Calculated properties

Crystal & Case & Method & Remark & Segregation energy at the most stable site, relative to a substitutional site in bulk Rh (negative = favorable segregation) [eV] \\
\hline
sulfur at the Σ9 (221)[1-10] symmetric tilt grain boundary in fcc rhodium & 1 solute atom per 0.87 nm² & DFT (r2SCAN) & this method missed its lab check & -1.64 \\